Simulation summary

rev-vdW-DF2 predicts that Mn₂LaSbAs [Cmcm, no. 63] has a mean density of states in a window of roughly ±0.2 eV centred on EF of 0.690 states/eV per atom, a spin polarization near the Fermi level of -7.45 % and a max. atomic spin moment ms of 1.974 μ_B.
DFT (LDA) predicts that RuIr₅ intermetallic [Cmmm, no. 65] (+1% biaxial strain in the (001) plane) has a mean density of states in a window of roughly ±0.2 eV centred on EF of 0.895 states/eV per atom.